Simulation summary

| Formula | Symmetry | Case | Method | Result |
|---|---|---|---|---|
| UPdSn | No. 186 | - | r²SCAN | density ρ 11.15 g cm⁻³; E_compound − E_competing phases -63 meV per atom; E_coh per atom 4.82 eV per atom; N(E_F) 0.45 per eV per atom |
| H2IBrO2 | P-1 | - | PBE+D3 | magnetic moment per atom 0.00 μB per atom |
| ScBeSi3 | No. 65 | - | GGA-PBE | cell volume per atom 15.2 Å³/atom |
| wolframite-type ScTaO4 | P2/c | - | r²SCAN | ΔE_f -3.48 eV per atom |
| WMo2Se6 | Cm | - | r2SCAN+D4 | cell volume per atom 20.9 Å³/atom |
| OsIr2PtSi4 | No. 6 | ISPIN = 1 | r²SCAN | density ρ 12.89 g cm⁻³; E_coh per atom 6.49 eV per atom; N(E_F) 0.22 per eV per atom |
| ilmenite-type MgMnO3 | - | - | r2SCAN+U | calculated direct band gap 2.70 eV |
| Rb3Au7 | No. 65 | - | GGA-PBE | magnetic moment per atom 0.00 μB per atom |